Computed values

Crystal; Symmetry; Case; Theory; Remark; Spin-up minus spin-down p occupation in the atom's PAW sphere [electrons]
monoclinic ZrO2; P21/c; C on O's site, charge +1, spin 1/2, on the O site with 3 Zr at a mean 2.09 Å, about C1 symmetry, nucleus: O with 4 Zr at 2.16 to 2.29 Å, 2.65 Å from the atom with the most spin; HSE06 hybrid DFT; this charge is never the stable one; 0.019